DFT results

According to HSE06, an O vacancy with added N near the interface of amorphous Al2O3 on amorphous InGaZn4O7 (0.2 Å into the amorphous InGaZn4O7 from interface 2) (remark: one site in one model; not checked against measurements) has a binding energy of N relative to a free N atom (positive if bound), charge state +1 before and after binding of 2.98 eV, a binding energy of N relative to a free N atom (positive if bound), charge state 0 before and after binding of 4.00 eV and a binding energy Eb referenced to an isolated N atom, positive for a bound state, for the Fermi level at the conduction band minimum of amorphous InGaZn₄O₇ of 4.79 eV. According to r2SCAN, defect complex of an oxygen vacancy and an added nitrogen atom near the a-Al₂O₃/a-InGaZnO₄ heterointerface (1.6 Å into the amorphous InGaZnO4 from interface 2) (remark: one site in one model; not checked against measurements) has a binding energy of N relative to a free N atom (positive if bound), charge state 0 before and after binding of 3.79 eV. At the r2SCAN level, an O vacancy with added N near the interface of amorphous HfO2 on amorphous In3GaZn2O8 (0.5 Å into the amorphous In3GaZn2O8 from interface 1) (remark: one site in one model; a lower structure may be missing; not checked against measurements) shows a N binding energy with EF at midgap of a-In₃GaZn₂O₈ (free-atom reference, positive = bound) of 3.18 eV. According to HISS, defect complex of an oxygen vacancy and an added nitrogen atom near the a-HfO₂/a-In₂O₃ heterointerface (2.4 Å into the amorphous In2O3 from interface 1) (remark: one site in one model; a lower structure may be missing; includes a wider rearrangement of the stack; not checked against measurements) has a binding energy of N relative to a free N atom (positive if bound), charge state +2 before and after binding of 1.63 eV, an energy released on binding a free N atom, with the Fermi level at the valence-band maximum of amorphous In₂O₃ of 6.29 eV, a N binding energy with EF at midgap of a-In₂O₃ (free-atom reference, positive = bound) of 3.33 eV and a binding energy Eb referenced to an isolated N atom, positive for a bound state, for the Fermi level at the conduction band minimum of amorphous In₂O₃ of 2.51 eV. According to HSE06, defect complex of an oxygen vacancy and an added nitrogen atom near the a-HfO₂/a-InGa₃Zn₂O₈ heterointerface (5.8 Å into the amorphous HfO2 from interface 1) (remark: one site in one model; a lower structure may be missing; includes a wider rearrangement of the stack; not checked against measurements) has a binding energy of N relative to a free N atom (positive if bound), charge state +2 before and after binding of 1.94 eV, an energy released on binding a free N atom, with the Fermi level at the valence-band maximum of amorphous InGa₃Zn₂O₈ of 6.75 eV and a N binding energy with EF at midgap of a-InGa₃Zn₂O₈ (free-atom reference, positive = bound) of 3.89 eV. According to HSE06, a vacant O site with nitrogen introduced, located close to where amorphous Al₂O₃ meets the (001) face of bixbyite In₂O₃ (0.1 Å into the amorphous Al2O3 from interface 1) (remark: one site in one model; a nearby site is lower; a lower state of another sort isn't counted; a lower structure may be missing; a lower electronic state wasn't relaxed; includes a wider rearrangement of the stack; not checked against measurements) has a binding energy with respect to free atomic nitrogen (positive if bound) for EF at the valence band edge of bixbyite-type In₂O₃ of 5.03 eV and a N removal energy referenced to the free atom at EF = (Ec + Ev)/2 of bixbyite In₂O₃ (positive if bound) of 3.73 eV. At the HISS level, V_O–N complex near the a-SiO₂/a-InGaZnO₄ interface, model 2 (2.3 Å into the amorphous InGaZnO4 from interface 1) (remark: one site in one model; the defect moves or rebonds away from this site; an unsure charge correction; a lower structure may be missing; not checked against measurements) shows a binding energy Eb referenced to an isolated N atom, positive for a bound state, for the Fermi level at the conduction band minimum of amorphous InGaZnO₄ of 4.54 eV. According to r2SCAN, an O vacancy with added N near the interface of amorphous Al2O3 on amorphous InGa3Zn2O8 (4.9 Å into the amorphous InGa3Zn2O8 from interface 1) (remark: one site in one model; not checked against measurements) has a binding energy of N relative to a free N atom (positive if bound), charge state +1 before and after binding of 3.35 eV and a binding energy of N relative to a free N atom (positive if bound), charge state 0 before and after binding of 4.17 eV. According to HISS, defect complex of an oxygen vacancy and an added nitrogen atom near the a-HfO₂/a-InGaZn₄O₇ heterointerface (1.8 Å into the amorphous InGaZn4O7 from interface 1) (remark: one site in one model; not checked against measurements) has a binding energy of N relative to a free N atom (positive if bound), charge state 0 before and after binding of 3.79 eV.